Ca₂CuBe₂P₃ in P6₃/mmc
functional: r²SCAN+rVV10
net magnetic moment: 0.00 μB per atom